Calculated properties

Formula & Space group & Case & Theory & Remark & Result & experiment \\
\hline
Pd3In & Pmmn & Hg substituting for In, 1 in 8 & r2SCAN+rVV10 & - & density of states N(E) averaged over approximately E$_F$ ± 0.4 eV 0.483 states/eV per atom & - \\
In$_3$NSb$_2$ & I-4m2 & - & BEEF-vdW & - & density of states N(E) averaged over approximately E$_F$ ± 0.4 eV 0.268 states/eV per atom & - \\
Ca$_2$Ni$_4$PAs$_3$ & P-4m2 & substitutional S on the P site, 1 in 4 & SG4 & - & density of states N(E) averaged over approximately E$_F$ ± 0.4 eV 0.566 states/eV per atom & - \\
Zr$_5$TiN$_6$ & P-3m1 & neutral O interstitial, 36-atom cell & DFT (r2SCAN) & - & density of states N(E) averaged over approximately E$_F$ ± 0.4 eV 0.309 states/eV per atom & - \\
YRuP & P-62m & neutral H interstitial, 27-atom cell & vdW-DF3-opt1 & - & density of states N(E) averaged over approximately E$_F$ ± 0.4 eV 0.365 states/eV per atom & - \\
CeU$_3$B$_3$C$_5$ & Pmm2 & - & hybrid DFT (HSE06) & - & density of states N(E) averaged over approximately E$_F$ ± 0.4 eV 0.503 states/eV per atom & - \\
Mg6Bi2N & Fm-3m & neutral Mg-on-Bi antisite, 36-atom cell & HSE12s & - & density of states N(E) averaged over approximately E$_F$ ± 0.4 eV 0.160 states/eV per atom & - \\
NbMoSn$_4$ & I4/mcm & substitutional Sb on the Sn site, 1 in 16 & rev-vdW-DF2 & - & density of states N(E) averaged over approximately E$_F$ ± 0.4 eV 0.585 states/eV per atom & - \\
HfTaGe & I4/mmm & substitutional Si on the Ge site, 1 in 10 & DFT (r2SCAN) & - & density of states N(E) averaged over approximately E$_F$ ± 0.4 eV 0.416 states/eV per atom & - \\
Hg$_4$Pd$_5$ & I4/mmm & - & OFR2 & - & density of states N(E) averaged over approximately E$_F$ ± 0.4 eV 0.466 states/eV per atom & - \\
TaMn2S6 & - & sheet & DFT (PBEsol) & - & density of states N(E) averaged over approximately E$_F$ ± 0.4 eV 0.390 states/eV per atom; spin polarization near E$_F$ -50.49 %; maximum atom-resolved spin moment 2.418 μ_B & - \\
Ti$_4$GaSn & P-6m2 & - & r2SCAN+SOC & - & density of states N(E) averaged over approximately E$_F$ ± 0.4 eV 0.881 states/eV per atom & - \\
Ti$_2$AlSn & P4/mmm & - & DFT (LDA) & - & density of states N(E) averaged over approximately E$_F$ ± 0.4 eV 0.796 states/eV per atom & - \\
Fe$_5$Si$_3$ & Im-3m & - & DFT (PBEsol) & - & density of states N(E) averaged over approximately E$_F$ ± 0.4 eV 0.622 states/eV per atom; spin polarization near E$_F$ 26.52 %; maximum atom-resolved spin moment 2.421 μ_B & Fe5Si3 (Mn5Si3 type, P63/mcm): ordered moment 1.05 μB (for Fe, one of two inequivalent Fe sites) \\
CsCl-type CaPd & Pm-3m & neutral H interstitial, 32-atom cell & DFT (r2SCAN) & - & density of states N(E) averaged over approximately E$_F$ ± 0.4 eV 0.334 states/eV per atom & - \\
Pd7Cu3 & C2/m & neutral Pd vacancy (site 1 of 4), 30-atom cell & DFT (r2SCAN) & - & density of states N(E) averaged over approximately E$_F$ ± 0.4 eV 0.992 states/eV per atom & - \\
PdAgZn$_2$ & Fm-3m & - & DFT (PBEsol) & - & density of states N(E) averaged over approximately E$_F$ ± 0.4 eV 0.311 states/eV per atom & - \\
Y$_4$TeSe$_2$ & R-3m & neutral interstitial Se, 28-atom cell & hybrid DFT (HSE06) & - & density of states N(E) averaged over approximately E$_F$ ± 0.4 eV 0.386 states/eV per atom & - \\
α-cobalt & P6$_3$/mmc & Ir substitutional, 1 in 36 & SOGGA & - & density of states N(E) averaged over approximately E$_F$ ± 0.4 eV 1.032 states/eV per atom; spin polarization near E$_F$ -47.50 %; total spin moment per cell 57.17 μ_B; maximum atom-resolved spin moment 1.669 μ_B & - \\
SrCu$_2$SnSb$_2$ & P-3m1 & - & HISS & - & density of states N(E) averaged over approximately E$_F$ ± 0.4 eV 0.076 states/eV per atom & - \\
Ni$_6$In$_2$C & P4/mmm & substitutional Cl on the C site, 1 in 4 & hybrid DFT (HSE06) & - & density of states N(E) averaged over approximately E$_F$ ± 0.4 eV 0.416 states/eV per atom & - \\
Rh$_3$Co$_7$ & P-6m2 & - & DFT (PBEsol) & - & density of states N(E) averaged over approximately E$_F$ ± 0.4 eV 1.173 states/eV per atom; spin polarization near E$_F$ -15.54 %; maximum atom-resolved spin moment 1.798 μ_B & - \\
Zn$_2$Ga & I4/mmm & substitutional Cd on the Ga site, 1 in 9 & hybrid DFT (HSE06) & - & density of states N(E) averaged over approximately E$_F$ ± 0.4 eV 0.217 states/eV per atom & - \\
Mn$_3$TeO$_8$ & P2 & neutral O-site vacancy (site 4 of 4), 24-atom cell & hybrid DFT (HSE06) & doubtful: the cell's symmetry or starting geometry may have kept it from a lower structure & density of states N(E) averaged over approximately E$_F$ ± 0.4 eV 0.089 states/eV per atom; spin polarization near E$_F$ 68.08 %; total spin moment per cell 20 μ_B; maximum atom-resolved spin moment 3.500 μ_B & - \\